formula  case  theory  remark  net Si growth per cycle at 100 °C [atoms/nm²]  net Zr growth per cycle at 100 °C [atoms/nm²]  net Si growth per cycle at 200 °C [atoms/nm²]  net Zr growth per cycle at 200 °C [atoms/nm²]  net Si growth per cycle at 300 °C [atoms/nm²]  net Zr growth per cycle at 300 °C [atoms/nm²]
thermal atomic layer deposition of ZrSi₂ on Si-terminated ZrSi₂(021) (cell setting c < a < b) using ZrCl₄ followed by SiH₃N(CH₃)₂  doses: 10 Pa for 2 s then 100 Pa for 10 s, with 5 s purges  a mean-field microkinetic model on RPBE//rev-vdW-DF2 (worse than guessing on published processes)  this model missed its lab check; some by-products' volatility is assumed; saturation is unsure, as dense layers rebuild the surface; no growth of ZrSi2; that may be false, as this functional puts deposition too far uphill  0.00  0.00  0.00  0.00  0.00  0.00